When Li3CaGa2 [C2/m] is calculated with DFT-r2SCAN, the volumetric mass density is 2.87 g/cm³, the energy relative to competing phases is 27 meV per atom, the E_coh per atom is 2.40 eV atom⁻¹ and the DOS(E_F) is 0.33 per eV per atom.

When AcNiGa3 [I4mm] is calculated with DFT-r2SCAN, the volumetric mass density is 8.29 g/cm³, the energy relative to competing phases is 18 meV per atom, the E_coh per atom is 3.94 eV atom⁻¹ and the DOS(E_F) is 0.47 per eV per atom.

When LaMg4Ni2 [P4_2/mnm] is calculated with DFT-r2SCAN, the volumetric mass density is 4.19 g/cm³, the energy relative to competing phases is 46 meV per atom, the E_coh per atom is 2.99 eV atom⁻¹ and the DOS(E_F) is 0.50 per eV per atom.

We ran DFT-r2SCAN on ordered Mg0.75Hg0.25Te [P-43m] and found that its volumetric mass density is 4.76 g/cm³, its energy relative to competing phases is 9 meV per atom and its E_coh per atom is 2.67 eV atom⁻¹.

When KPaAs2 [R-3m] is calculated with DFT-r2SCAN, the volumetric mass density is 5.82 g/cm³, the energy relative to competing phases is -108 meV per atom and the E_coh per atom is 4.27 eV atom⁻¹.

We ran DFT-r2SCAN on NbNiAl [Amm2] and found that its volumetric mass density is 7.02 g/cm³, its energy relative to competing phases is 34 meV per atom, its E_coh per atom is 5.36 eV atom⁻¹ and its DOS(E_F) is 0.76 per eV per atom.

We ran DFT-r2SCAN on TbCuGe [P6_3mc] and found that its volumetric mass density is 8.55 g/cm³, its energy relative to competing phases is -60 meV per atom and its DOS(E_F) is 0.22 per eV per atom.

When PdCr2O6 [P4_2/mnm] is calculated with r2SCAN+U, the volumetric mass density is 5.75 g/cm³, the energy relative to competing phases is 14 meV per atom and the DOS(E_F) is 0.20 per eV per atom.

When K-struvite (KMgPO4·6H2O) is calculated with r2SCAN+rVV10, the volumetric mass density is 1.94 g/cm³, the energy relative to competing phases is -5 meV per atom and the E_coh per atom is 4.07 eV atom⁻¹.

We ran DFT-r2SCAN on FeNi2B [Pnma] and found that its volumetric mass density is 8.02 g/cm³, its energy relative to competing phases is 37 meV per atom, its E_coh per atom is 5.24 eV atom⁻¹ and its DOS(E_F) is 0.53 per eV per atom.

When CuGaSeS [I2_12_12_1] is calculated with DFT-r2SCAN, the volumetric mass density is 5.04 g/cm³, the energy relative to competing phases is 8 meV per atom and the E_coh per atom is 3.69 eV atom⁻¹.

We ran DFT-r2SCAN on CdInAsS [R3m] and found that its volumetric mass density is 5.13 g/cm³, its energy relative to competing phases is 20 meV per atom and its E_coh per atom is 2.90 eV atom⁻¹.